Simulation summary

crystal  symmetry  theory  mixing enthalpy with respect to P2/m NaSr₂AcTe₄ and P2/m NaSr₂AcSe₄ [meV per atom]
NaSr₂AcTeSe₃  Pm, #6  LDA  1.816